1. organosilicate glass (SiCOH) with one methyl group to three Si (modelled as Si30C10O55H30), one NO molecule, at one cell's bottleneck, in a ring of 12 Si and 12 O atoms, centred 1.24 Å from the nearest atom of the undisturbed glass, closest contact O to H 2.21 Å: rev-vdW-DF2 on r²SCAN+rVV10 geometries (remark: not checked against measurements; the glass is a bond-switching model; the search can miss sites where the gas takes an electron or reacts; the top is approximate, as no saddle converged) barrier to permeation (highest point of the easiest path through the glass, relative to the free gas) 0.45 eV, barrier to diffusion (highest point of the easiest path through the glass, relative to the lowest site) 0.71 eV
2. amorphous sp²-bonded BN, one N2 molecule, at one cell's bottleneck, in a ring of 9 B and 9 N atoms, centred 2.13 Å from the nearest atom of the undisturbed glass, closest contact N to N 2.48 Å: PBE0-D3(BJ) on r²SCAN+rVV10 geometries (remark: not checked against measurements; the glass is a bond-switching model; for the intact gas, which may also react with the glass) barrier to permeation (highest point of the easiest path through the glass, relative to the free gas) 1.19 eV, barrier to diffusion (highest point of the easiest path through the glass, relative to the lowest site) 1.26 eV
3. porous OSG low-k dielectric (SiCOH) with Si:CH3 = 3:2 (represented by Si27C18O45H54), one Xe atom, at the bottleneck of one simulation cell, centered 2.45 Å from the nearest atom of the unperturbed glass, shortest guest–host contact Xe···H 2.88 Å: rev-vdW-DF2 on r²SCAN+rVV10 geometries (remark: not checked against measurements; the glass is a bond-switching model; the top is approximate, as no saddle converged) barrier to permeation (highest point of the easiest path through the glass, relative to the free gas) -0.05 eV, barrier to diffusion (highest point of the easiest path through the glass, relative to the lowest site) 0.27 eV
4. amorphous HfSiO4 network, one He atom, bottleneck of one cell, ring = 2 Hf + 3 Si + 5 O, d(bottleneck center–nearest atom) = 2.28 Å in the unperturbed host, guest–host d_min = 2.39 Å for He···O: r²SCAN+rVV10 (remark: not checked against measurements; a learned potential made the glass) barrier to permeation (highest point of the easiest path through the glass, relative to the free gas) 0.23 eV, barrier to diffusion (highest point of the easiest path through the glass, relative to the lowest site) 0.28 eV, zero-point correction to the barrier to permeation 0.05 eV
5. regular-density glassy SiO2 (structure created by bond switching), one CH4 molecule, one amorphous cell, at its Si7O7 ring bottleneck, nearest atom 2.22 Å from the center in the gas-free matrix, minimum penetrant–matrix distance H–O 2.11 Å: r²SCAN on r²SCAN+rVV10 geometries (remark: not checked against measurements; the glass is a bond-switching model) barrier to permeation (highest point of the easiest path through the glass, relative to the free gas) 1.99 eV, barrier to diffusion (highest point of the easiest path through the glass, relative to the lowest site) 2.08 eV
6. amorphous ZrO2 network, one He atom, one amorphous cell, at its Zr4O4 ring bottleneck, nearest atom 1.62 Å from the center in the gas-free matrix, minimum penetrant–matrix distance He–O 1.90 Å: PBE0-D3(BJ) on r²SCAN+rVV10 geometries (remark: not checked against measurements; a learned potential made the glass) barrier to permeation (highest point of the easiest path through the glass, relative to the free gas) 1.54 eV, barrier to diffusion (highest point of the easiest path through the glass, relative to the lowest site) 1.38 eV
7. amorphous Nb2O5 network, one H2 molecule, one amorphous cell, at its Nb6O6 ring bottleneck, nearest atom 1.95 Å from the center in the gas-free matrix, minimum penetrant–matrix distance H–O 1.93 Å: r²SCAN on r²SCAN+rVV10 geometries (remark: not checked against measurements; a learned potential made the glass) barrier to permeation (highest point of the easiest path through the glass, relative to the free gas) 0.81 eV, barrier to diffusion (highest point of the easiest path through the glass, relative to the lowest site) 0.86 eV
8. amorphous TiO2 network, one Ar atom, one amorphous cell, at its Ti5O5 ring bottleneck, nearest atom 1.46 Å from the center in the gas-free matrix, minimum penetrant–matrix distance Ar–O 2.40 Å: rev-vdW-DF2 on r²SCAN+rVV10 geometries (remark: not checked against measurements; a learned potential made the glass; bonds of the glass change; a lower path may be missing) barrier to permeation (highest point of the easiest path through the glass, relative to the free gas) 4.30 eV, barrier to diffusion (highest point of the easiest path through the glass, relative to the lowest site) 3.09 eV
9. amorphous Si4O5N2 network, one HF molecule, at the bottleneck of one simulation cell, centered 1.86 Å from the nearest atom of the unperturbed glass, shortest guest–host contact H···O 1.43 Å: r²SCAN on r²SCAN+rVV10 geometries (remark: not checked against measurements; a learned potential made the glass; for the intact gas, which may also react with the glass; the gas reacts beyond the saddle) barrier to permeation (highest point of the easiest path through the glass, relative to the free gas) 0.39 eV, barrier to diffusion (highest point of the easiest path through the glass, relative to the lowest site) 0.82 eV
10. hydrogenated amorphous carbon (a-C:H) with 36% H (modelled as C96H54), one HF molecule, at one cell's bottleneck, in a ring of 17 C atoms, centred 1.6 Å from the nearest atom of the undisturbed glass, closest contact F to H 1.91 Å: rev-vdW-DF2 on r²SCAN+rVV10 geometries (remark: not checked against measurements; the glass is a bond-switching model) barrier to permeation (highest point of the easiest path through the glass, relative to the free gas) 0.75 eV, barrier to diffusion (highest point of the easiest path through the glass, relative to the lowest site) 1.25 eV
11. amorphous hydrogenated silicon carbonitride (a-SiCN:H) containing 21 at.% hydrogen (Si46N32C26H28 model), one H2 molecule: PBE0-D3(BJ) on r²SCAN+rVV10 geometries (remark: not checked against measurements; the glass is a bond-switching model; for the intact gas, which may also react with the glass) barrier to permeation (highest point of the easiest path through the glass, relative to the free gas, median over 5 cells) 0.71 eV, barrier to diffusion (highest point of the easiest path through the glass, relative to the lowest site, median over 5 cells) 0.88 eV
12. amorphous Ta2O5 network, one H2 molecule, one amorphous cell, at its Ta5O5 ring bottleneck, nearest atom 1.48 Å from the center in the gas-free matrix, minimum penetrant–matrix distance H–O 2.12 Å: r²SCAN+rVV10 (remark: not checked against measurements; a learned potential made the glass) barrier to permeation (highest point of the easiest path through the glass, relative to the free gas) 1.02 eV, barrier to diffusion (highest point of the easiest path through the glass, relative to the lowest site) 1.11 eV, zero-point correction to the barrier to permeation 0.14 eV